Crystal  Symmetry  Method  Remark  Alloy formation enthalpy from the P4/mmm parent compounds MnFeGa₂ and MnFeIn₂ [meV/atom]
MnFeInGa  Pmmm  MS-PBEl  doubtful: it includes the strain energy of another functional's geometry  57.40